{"formula": "BaGa2H2", "sg": "P-3m1", "case": "-3% uniaxial strain along [0001]", "xc": "PET-MAD-S 1.6 (machine-learned potential)", "energy relative to the unstrained structure [meV per atom]": 2.708, "uniaxial stress (+ tensile, − compressive) [GPa]": -1.675}
{"formula": "monoclinic WMo3N2", "sg": "Cm", "case": "-4.5% biaxial strain in (001), no Poisson relaxation", "xc": "PET-OMAD-S (machine-learned potential)", "energy relative to the unstrained structure [meV per atom]": 115.5, "average in-plane stress (tensile positive) [GPa]": -39.13}
{"formula": "hexagonal La2O3", "sg": "P-3m1", "case": "under biaxial strain of +0.5% in the (0001) plane", "xc": "SevenNet-0 (machine-learned potential)", "energy relative to the unstrained structure [meV per atom]": 0.510, "average in-plane stress (tensile positive) [GPa]": 0.977}
{"formula": "wurtzite AlN", "case": "under biaxial strain of -2% in the (0001) plane", "xc": "PBEsol", "energy relative to the unstrained structure [meV per atom]": 12.61, "average in-plane stress (tensile positive) [GPa]": -9.841}